Simulation summary

When the reaction Ru(tmm)(CO)3 → Ru(tmm)(CO)2* + CO (Ru(tmm)(CO)3 = tricarbonyl(trimethylenemethane)ruthenium) at a full inhibitor layer of butyl(dimethylamino)dimethylsilane (bound by SiMe2(nBu)(NMe2) + H* → SiC6H15* + C2H7N; 2.1 per nm²), less one molecule per cell, on OH-terminated amorphous SiO2 (4.1 OH nm⁻²) (1.45 nm² cell, gas at 10 Pa) is calculated with transition-state theory on r2SCAN+rVV10 (remark: not checked against measurements; one patch of a glass that a learned potential made; the slab has a lower form; with estimated vibrations), the log10 of the first-order pre-exponential factor for reaction of the adsorbed species in s⁻¹ at 250 °C is 11.9 and the base-10 logarithm of the unimolecular rate constant from the adsorbed state in s⁻¹ at 250 °C is -5.2.